DFT results

Formula; Symmetry; Case; Functional; Result
InTi4N3; P63/mmc; neutral N vacancy; r2SCAN meta-GGA; vacancy-induced change in total magnetic moment 0.00 μB
triclinic Mo6Zn7O24; P-1; -; r2SCAN+U; formation energy of a surface O vacancy 3.64 eV
Ti6Ge5; Ibam; (001) surface; r2SCAN meta-GGA; γ_surf 1.7 J/m^2
GdLuO3; Pnma; -; r2SCAN meta-GGA; volume per atom 14 Å³ per atom